Simulation summary

ωB97M-V/SMD//B3LYP-D4 gives the fourth transition state in the aqueous cleavage of the Si-O bond of Si(OH)2-O in the ring Si(OH)2O(Si(OH)2O)3 (a cluster model of SiO2) by HF2⁻ (3 further explicit waters, etchant at 1 mol/L, associative path; at this point: Si-O breaks) a Si-O Wiberg bond order (bond to the leaving group) of 0.23, an intrinsic atomic orbital charge on the central Si of 1.96 e and an intrinsic atomic orbital charge on the leaving O of -0.88 e.
r2SCAN+rVV10 gives a C atom (in C6H17N2OZr; bonded to 2 H, N and C; one of 2 alike) of the adsorbed product of the step O-Zr(NEtMe)3* + H2O → O-Zr(NEtMe)2(OH)* + HNEtMe (earlier: Zr(NEtMe)4 binds at O-H and loses NEtMe as HNEtMe) on hydroxylated monoclinic ZrO2(-111), with 4.5 bridging OH per nm² (coverage 0.75 per nm²) (remark: the product may have lower forms) a bond length C-H of 1.10 Å, a bond length C-N of 1.45 Å, a bond length C-C of 1.52 Å and a height above the adsorbate-free surface's top heavy atom of 4.2 Å.